First-principles data

MoPt3 [Pmmn], -1.6% biaxial strain in the (100) plane by r2SCAN meta-GGA → a 4.629 Å, lattice constant b 5.393 Å, lattice parameter c 4.778 Å, density 18.97 g/cm³, mean NN distance 2.694 Å, shortest Pt nearest-neighbour distance 2.691 Å